r2SCAN+rVV10 run on Sr4GeAs4 (No. 218), (110) surface finished: γ_surf = 1.04 J m-2
r2SCAN run on Ti2Be2Ga (No. 65), (021) surface finished: γ_surf = 2.34 J m-2
r2SCAN run on Y15WAu16 (Fm-3m), (111) surface finished: γ_surf = 1.05 J m-2
r2SCAN+rVV10 run on Hg7In32TcSe24 (No. 1), (2-10) surface (remark: perhaps lowered by a distortion) finished: γ_surf = 0.45 J m-2